PBE run on Au1 H3 Na2 in No. 166 finished: calculated direct gap Eg^dir = 1.82 eV
HSEsol run on Zn4AsPI2 in I-4 finished: calculated direct gap Eg^dir = 2.46 eV, calculated band gap with SOC = 2.27 eV, ρ = 4.98 g/cm3, formation energy with respect to competing phases = 1 meV/atom
HSE06 run on O6 Pb1 Se1 Si1 Sr1 in No. 8 finished: calculated direct gap Eg^dir = 5.02 eV
HSE06 run on Rh2TeBr5 in C2/m finished: calculated direct gap Eg^dir = 1.70 eV
HSE06 run on B2 Li2 O5 Zn1 in No. 33 finished: calculated direct gap Eg^dir = 6.50 eV, ρ = 3.79 g/cm3, formation energy with respect to competing phases = 65 meV/atom
HSE06 run on Al3 Lu1 Sb1 Se5 in No. 162 finished: calculated direct gap Eg^dir = 1.65 eV
HSE06 run on I2 Li6 S4 Si1 in No. 4 finished: calculated direct gap Eg^dir = 4.91 eV
r²SCAN run on Cl8 Fe2 O2 Tl7 in No. 123 finished: calculated direct gap Eg^dir = 0.39 eV
r2SCAN0 run on AlBO3 in C2/c finished: calculated direct gap Eg^dir = 9.95 eV, ρ = 3.81 g/cm3, formation energy with respect to competing phases = 41 meV/atom
PBE run on Li2SO4 in Cmcm finished: calculated direct gap Eg^dir = 6.29 eV
HSE06 run on Bi1 Se3 Tl3 in No. 160 finished: calculated direct gap Eg^dir = 1.33 eV, calculated band gap with SOC = 0.95 eV
HSE06 run on Cs2KLuF6 in Fm-3m finished: calculated direct gap Eg^dir = 8.37 eV, ρ = 4.65 g/cm3, formation energy with respect to competing phases = -20 meV/atom